ωB97M-V//ωB97X-D3(BJ) predicts that gaseous GeCl3(NMe3) (name: trichloro(trimethylamine)germanium) (remark: not checked against measurements) has an adiabatic IE of 5.87 eV. PBE0-D3(BJ)//ωB97X-D3(BJ) predicts that gaseous SnCl3(NC4H8) (name: trichloro(pyrrolidino)tin) (remark: not checked against measurements; the ion is at best metastable) has an adiabatic IE of 7.83 eV. B2GP-PLYP-D3(BJ)//ωB97X-D3(BJ) gives gaseous MoCl4(OiPr) (name: tetrachloro(isopropoxo)molybdenum) (remark: not checked against measurements; the ion is at best metastable) an adiabatic IE of 8.07 eV. r2SCAN-D4//ωB97X-D3(BJ) gives gaseous RuO2Br (name: bromodioxoruthenium) (remark: not checked against measurements; a ground state's spin is unsure) an adiabatic IE of 9.98 eV. ωB97M-V//ωB97X-D3(BJ) gives gaseous Mo(CO)2(N2) (name: dicarbonyl(dinitrogen)molybdenum) (remark: not checked against measurements; unsure, as CCSD(T) disagrees; a ground state's spin is unsure) an adiabatic IE of 7.08 eV. r2SCAN-D4//ωB97X-D3(BJ) predicts that gaseous ReOCl2 (name: dichlorooxorhenium) (remark: not checked against measurements; a ground state's spin is unsure) has an adiabatic IE of 8.84 eV. ωB97M-V//ωB97X-D3(BJ) predicts that gaseous CuCl(PF3) (name: chloro(trifluorophosphine)copper) (remark: not checked against measurements; the double hybrid and the other functionals disagree) has an adiabatic IE of 9.91 eV. ωB97M-V//ωB97X-D3(BJ) predicts that gaseous SiHBrI2 (name: bromodiiodosilane) (remark: not checked against measurements) has an adiabatic IP (cation undergoes rearrangement) of 9.33 eV, a vertical first electron affinity of 0.08 eV, an EA_ad of 1.36 eV and a vertical detachment energy of the anion of 2.66 eV. CCSD(T)//ωB97X-D3(BJ) predicts that gaseous NO2 (name: nitrogen dioxide) (remark: not checked against measurements) has an adiabatic IE of 9.53 eV, a vertical first electron affinity of 1.30 eV and a vertical detachment energy of the anion of 2.80 eV. CCSD(T)//ωB97X-D3(BJ) predicts that gaseous GaH2(NHtBu) (name: (tert-butylamido)dihydridogallium) (remark: not checked against measurements) has an adiabatic IE of 8.25 eV. B2GP-PLYP-D3(BJ)//ωB97X-D3(BJ) gives gaseous BCl2(NEtMe) (name: dichloro(ethylmethylamino)borane) (remark: not checked against measurements) an adiabatic IE of 8.99 eV. ωB97M-V//ωB97X-D3(BJ) gives gaseous RuS3 (name: ruthenium trisulfide) (remark: not checked against measurements; unsure, as CCSD(T) disagrees; the double hybrid and the other functionals disagree; spin-contaminated) an adiabatic IP (cation undergoes rearrangement) of 7.96 eV. B2GP-PLYP-D3(BJ)//ωB97X-D3(BJ) predicts that gaseous SnCl3(NEtMe) (name: trichloro(ethylmethylamido)tin) (remark: not checked against measurements; the ion is at best metastable) has an adiabatic IE of 8.21 eV. r2SCAN-D4//ωB97X-D3(BJ) predicts that gaseous SiHF3 (name: trifluorosilane) has an adiabatic IE of 12.60 eV. ωB97M-V//ωB97X-D3(BJ) gives gaseous MnH(CO)5 (name: pentacarbonylhydridomanganese) (remark: not checked against measurements; far from the other functionals; the double hybrid and the other functionals disagree) an adiabatic IE of 8.15 eV. r2SCAN-D4//ωB97X-D3(BJ) gives gaseous Zr(NEt2)2 (name: bis(diethylamido)zirconium) (remark: not checked against measurements; a ground state's spin is unsure) an adiabatic IP (cation undergoes rearrangement) of 4.95 eV, a vertical first electron affinity of 0.23 eV and an EA_ad of 0.35 eV.